Na2GeBrCl3 (Amm2) was studied in HSE06, where its average distance from Cl to its 4 nearest neighbors equals 2.788 Å.
Within r²SCAN, Li2MgBrCl3 (Amm2) is found to have an average distance from Cl to its 4 nearest neighbors of 2.568 Å.